Calculated properties

Within r²SCAN, the (100) surface of PdGeBi [C2/m] (4.4 Å thick film) is found to have a mean distance to the closest neighbouring atom of 2.573 Å, a vertical distance between the film's topmost and bottommost nuclei of 2.330 Å and a separation of the closest pair of atoms of 2.462 Å.
The (110) surface of CoAsO4 [Imma] (10.0 Å film) was studied in HSE06, where its mean distance to the closest neighbouring atom equals 1.802 Å, its vertical distance between the film's topmost and bottommost nuclei equals 8.336 Å and its separation of the closest pair of atoms equals 1.711 Å.
Within r²SCAN, the (110) surface of FeZn [P4/mmm] (10.7 Å thick film) is found to have a mean distance to the closest neighbouring atom of 2.511 Å, a vertical distance between the film's topmost and bottommost nuclei of 9.092 Å and a separation of the closest pair of atoms of 2.446 Å.
Within r²SCAN, the (010) surface of Bi2InS4Cl [C2/m] (3.9 Å thick film) is found to have a mean distance to the closest neighbouring atom of 2.534 Å, a vertical distance between the film's topmost and bottommost nuclei of 2.922 Å and a separation of the closest pair of atoms of 2.472 Å.